First-principles data

At the LAK on r2SCAN geometries level, an O atom (bonded to 1 In, 1 Ga and 2 Zn; 3.49 Å from the defect) at interstitial H (charge -1; as a hydroxyl; nearest metals Ga at 2.4 Å, In at 2.5 Å, In at 2.8 Å, In at 3.2 Å and Zn at 3.3 Å) in a-InGaZnO4 obtained at a quenching rate of 3 K ps⁻¹ (remark: such values missed their lab check; a learned potential made the glass; it may ionize in a larger cell; metals trap two of the electrons, and in HSE06 such forms are almost never as stable as charge +1; includes a lasting rearrangement of the glass; the sign means little, as η is near 1) shows a quadrupole coupling C_Q of ¹⁷O of -2.80 MHz.